DFT results

According to MACE-MPA-0 (machine-learned potential), orthorhombic Cs2Pt3Se4 (space group Fmmm) has a formation energy of -0.74 eV/atom.